Task: estimate the r2SCAN+rVV10 with HSE06 band edges result for the In(101)–KCl(001) interface.
Answer: n-SBH 2.89 eV

Q: What does r2SCAN+rVV10 with HSE06 band edges give for WC-type MoP(10-10) on top of trirutile ZnSb2O6(100) (remark: this method failed a lab check: a barrier's change between two metals on one substrate)?
A: The n-SBH is -0.286 eV and the p-SBH is 3.10 eV.